Calculated properties

Crystal, System, Theory, Remark, Result
amorphous Ga-Zn-O with Ga:Zn = 1:2, "O atom (bonded to 2 Ga and 2 Zn; 3.94 Å from the defect) at interstitial H (charge +1; as a hydroxyl; nearest metals Ga at 2.3 Å, Zn at 2.4 Å, Ga at 2.4 Å, Ga at 2.6 Å and Zn at 2.7 Å)", r2SCAN meta-GGA, such values missed their lab check; a learned potential made the glass, C_Q(¹⁷O) -2.52 MHz; quadrupolar asymmetry 0.87
amorphous Ga2O3, "O atom (of a hydroxyl; neighbours Ga at 1.87 Å (which has 4 O), Ga at 2.22 Å (5 O); H at 0.969 Å; 0.97 Å from the defect) at interstitial H (charge +1; as a hydroxyl; nearest metals Ga at 2.4 Å, Ga at 2.7 Å, Ga at 3.1 Å, Ga at 3.3 Å and Ga at 3.3 Å)", LAK on r2SCAN geometries, "such values missed their lab check; a learned potential made the glass; the sign means little, as η is near 1", C_Q(¹⁷O) -6.90 MHz; quadrupolar asymmetry 0.93
amorphous InGaZnO4 with a low mass density of 4.75 g cm⁻³, "O atom (bonded to 2 In, 1 Ga and 1 Zn; 2.43 Å from the defect) at an O vacancy (charge +2; the missing O was bonded to 1 In, 1 Ga and 2 Zn; nearest metals Zn at 1.9 Å, Ga at 2.2 Å, In at 2.6 Å, Zn at 2.7 Å and Zn at 3.0 Å)", HSE06 on r2SCAN geometries, such values missed their lab check; a learned potential made the glass; includes a lasting rearrangement of the glass, C_Q(¹⁷O) -1.03 MHz
amorphous In-Zn-O with In:Zn = 1:2, "O atom (bonded to 1 In and 3 Zn at 1.95 to 2.18 Å), defect-free, quenched sample 6", r2SCAN with semicore states, such values missed their lab check; a learned potential made the glass, C_Q(¹⁷O) -1.47 MHz
"In-Ga-Zn oxide (amorphous, 3:2:1 metal atomic ratio)", "O atom (bonded to 2 In and 2 Zn at 2.03 to 2.23 Å), defect-free, quenched sample 5", LAK on r2SCAN geometries, such values missed their lab check; a learned potential made the glass, C_Q(¹⁷O) -3.29 MHz
amorphous In-Zn oxide (In:Zn = 2:1), "O atom (bonded to 3 In at 2.02 to 2.13 Å), defect-free, quenched sample 7", LAK on r2SCAN geometries, such values missed their lab check; a learned potential made the glass, C_Q(¹⁷O) 3.80 MHz
"In-Ga-Zn oxide (amorphous, 1:1:2 metal atomic ratio)", "O atom (bonded to 2 In and 2 Zn; 3.29 Å from the defect) at an O vacancy (charge 0; the missing O was bonded to 2 In, 1 Ga and 1 Zn; nearest metals Ga at 1.6 Å, In at 1.9 Å, Zn at 2.3 Å, In at 2.7 Å and Ga at 3.0 Å)", LAK on r2SCAN geometries, such values missed their lab check; a learned potential made the glass; includes a lasting rearrangement of the glass, C_Q(¹⁷O) 1.46 MHz
"In-Ga-Zn oxide (amorphous, 1:3:6 metal atomic ratio)", "O atom (bonded to 1 In and 3 Zn; to 1 In and 2 Zn without the defect; 2.52 Å from the defect) at an O vacancy (charge +2; the missing O was bonded to 1 In and 3 Zn; nearest metals Zn at 2.2 Å, Zn at 2.2 Å, Zn at 2.3 Å, In at 2.4 Å and Zn at 3.0 Å)", r2SCAN meta-GGA, such values missed their lab check; a learned potential made the glass; includes a lasting rearrangement of the glass, C_Q(¹⁷O) 4.79 MHz; quadrupolar asymmetry 0.67